CaMgYZn (space group P4mm) by HSE06 → calculated band-gap energy 0.00 eV
CsRbK₂BeAs₂ (space group R3m) by HISS → mh* (harmonic average over directions) 1.496 m_0, VRH shear modulus G 4.74 GPa, VRH-averaged elastic modulus E 12.91 GPa, largest normal-mode wavenumber at the simulation cell's Brillouin-zone center 800.9 cm^-1, energy relative to the composition-weighted average of Cs₂K₂BeAs₂ and Rb₂K₂BeAs₂ in their R3̄m forms 3.519 meV atom⁻¹, Voigt-Reuss-Hill Poisson ratio ν_VRH 0.362
SnI2 (space group P3m1) by LDA (remark: without LO-TO splitting) → maximum zone-center phonon frequency (no LO-TO splitting) 160 cm^-1
Sn4S5 (space group I4/m) by HSEsol → calculated band-gap energy 0.00 eV
Ru2Si (space group Fm-3m) by MACE-MPA-0 (machine-learned potential) → formation enthalpy -0.10 eV/atom
TaZr2Se6 (space group P-3m1) by HSE06+D3(BJ) → DOS within ~0.2 eV of EF 0.266 states/eV per atom
TiCo2Ga (space group Fm-3m), +1.5% biaxial strain in the (001) plane by SevenNet-l3i5 (machine-learned potential) (remark: without LO-TO splitting) → maximum zone-center phonon frequency (no LO-TO splitting) 197 cm^-1
ordered Cd₀.₂Zn₀.₈Se₀.₄Te₀.₆ (space group R3m) by HSE06 → atomic volume 27.8 A^3/atom
Mg4Sc4ZnNi (space group Cmmm) by PBEsol → B0 56 GPa
HgZnTe2 (space group I-42d), at 3 GPa by Stillinger-Weber (force field) → minimum optical phonon frequency ω_min at the Γ point (imaginary modes negative) 59.59 cm^-1
intermetallic Sc₂PtAg (space group P4/mmm) by r2SCAN → average band velocity magnitude at EF 5.720 10⁵ m/s, orientationally averaged unscreened plasma frequency 5.988 eV, Drude plasma frequency for light polarized in the basal plane 6.040 eV, bare c-axis plasma frequency ωp,c 5.881 eV, ρ × λ (directional average) 8.657 10⁻¹⁶ Ω m², in-plane ρλ product 8.585 10⁻¹⁶ Ω m²
intermetallic ZrCuAl₂ (space group Cmcm) by HSE06 (remark: doubtful: it includes the strain energy of another functional's geometry) → formation enthalpy -0.43 eV/atom
calcium lanthanum silver fluoride Ca₂LaAgF₈ (space group I4/mmm) by PET-MAD-S 1.6 (machine-learned potential) (remark: without LO-TO splitting) → maximum zone-center phonon frequency (no LO-TO splitting) 417 cm^-1
SbSeS (space group Cm) by rev-vdW-DF2 → formation enthalpy -0.22 eV/atom
lithium tin lead bromide Li₂SnPbBr₆ (space group Pm) by PBEsol → average electronic part of the relative permittivity 4.155, zero-frequency electronic refractive index (directional average) 2.038
ScAlN2 (space group I41/amd), -4.5% biaxial strain in the (110) plane by r2SCAN+rVV10 → atomic volume 9.3 A^3/atom